First-principles data

According to DFT (LDA), PbSnTe2 [Pmmn, orthorhombic] has a calculated smallest valence-to-conduction band gap at the same k-point of 0.271 eV.